[WC] ZrHf2SiO8 (Pm): formation energy per atom = -3.41 eV/atom
[SevenNet-l3i5 (machine-learned potential)] Zr₆BiSb (P-6m2, #187): formation energy per atom = -0.30 eV/atom
[MACE-MPA-0 (machine-learned potential)] Lu₂ScTiO₆ (I4/m, #87): formation energy per atom = -3.36 eV/atom
[PET-OMat-S (machine-learned potential)] Ir4GeSi (R-3m): formation energy per atom = -0.23 eV/atom
[LAK] PbCdO₂ (P4/nmm, #129) (remark: doubtful: it includes the strain energy of another functional's geometry): formation energy per atom = -1.26 eV/atom
[LDA] Pb2Bi2Se5 (P-3m1): formation energy per atom = -0.45 eV/atom
[PET-OMat-S (machine-learned potential)] PdPtGeSi (Pmn21): formation energy per atom = -0.53 eV/atom
[PBEsol] chalcopyrite LiInSe₂: formation energy per atom = -0.84 eV/atom
[optB88-vdW] CrMoN₂ (P-3m1, #164) (remark: doubtful: it includes the strain energy of another functional's geometry): formation energy per atom = -0.85 eV/atom
[PBE] CuAlSiSe4 (Ama2): formation energy per atom = -0.40 eV/atom
[PET-MAD-S 1.6 (machine-learned potential)] SnMo₃Se₂Te₆ (Imm2, #44) (remark: doubtful: it includes the strain energy of another functional's geometry): formation energy per atom = -0.23 eV/atom
[revTPSS] MgSn3 (Cmmm) (remark: doubtful: it includes the strain energy of another functional's geometry): formation energy per atom = -0.14 eV/atom
[SevenNet-0 (machine-learned potential)] MgS (P6₃mc, #186): formation energy per atom = -1.41 eV/atom; vs experiment: MgS (Fm-3m): formation enthalpy = -346 kJ/mol (298.15 K)
[PBE] CaSrO₄ (I422, #97): formation energy per atom = -1.76 eV/atom
[PBE] ZnCdGe₂O₆ (R3, #146): formation energy per atom = -1.47 eV/atom
[PBE] Pr₂Mn₂RuIn₉ (Cmcm, #63): formation energy per atom = -0.16 eV/atom
[PBEsol] Sc₃In₂N₅ (I4/mmm, #139): formation energy per atom = -1.14 eV/atom
[r2SCAN] TaW2MoSi8 (P2/m): formation energy per atom = -0.35 eV/atom
[PBEsol] MgSnSb₂ (Ima2, #46): formation energy per atom = -0.08 eV/atom
[PBE] CdZn₃O₄ (Cm, #8): formation energy per atom = -1.30 eV/atom
[MACE-MPA-0 (machine-learned potential)] AgInOS (P3m1, #156): formation energy per atom = -0.54 eV/atom
[MACE-MPA-0 (machine-learned potential)] ZnCdNb2O7 (Imma): formation energy per atom = -2.16 eV/atom
[PBEsol] RbAuSe (Cmcm, #63) (remark: doubtful: it includes the strain energy of another functional's geometry): formation energy per atom = -0.66 eV/atom
[PET-OMat-S (machine-learned potential)] Cd₄S₂TeSe (P-4m2, #115): formation energy per atom = -0.57 eV/atom